Computed values

[LAK on r2SCAN geometries] am-InGaZnO4, O atom (bonded to 2 Ga and 2 Zn; 3.62 Å from the defect) at interstitial H (charge -1; as H on metal; nearest metals Zn at 1.7 Å, In at 2.1 Å, Zn at 2.9 Å, Ga at 3.0 Å and In at 3.2 Å) (remark: such values missed their lab check; a learned potential made the glass; usually not the lowest form at this charge; includes a lasting rearrangement of the glass): ¹⁷O NMR quadrupolar coupling parameter C_Q = 2.39 MHz